| Formula | Case | Functional | Remark | Total energy referenced to the polar state [meV per 5-atom cell] |
|---|---|---|---|---|
| α-In2Se3-type In2O3 monolayer | in a form with sixfold metals and the middle anion centred (AbCaB), on the polar form's lattice | r2SCAN meta-GGA | not checked against measurements | -316.34 |